DFT results

We ran DFT (r2SCAN) on an O atom (bonded to 2 In, 1 Ga and 1 Zn; 3.76 Å from the defect) at an O vacancy holding two H (charge +2; as one H on metal and a hydroxyl; the missing O was bonded to 2 Ga and 1 Zn; nearest metals Ga at 1.8 Å, Zn at 1.9 Å, Ga at 2.4 Å, In at 2.8 Å and Zn at 3.6 Å) in a-InGaZnO4 obtained at a quenching rate of 270 K ps⁻¹ (remark: not checked against measurements; a learned potential made the glass; includes a lasting rearrangement of the glass; without the cell's charged background, about 0.2 eV higher per unit of positive charge; with the core hole its sign may differ) and found that its initial-state O 1s core-level binding energy shift relative to the O average in the defect-free film is 0.63 eV and its defect-induced initial-state shift in the O 1s binding energy of the same atom is 0.07 eV.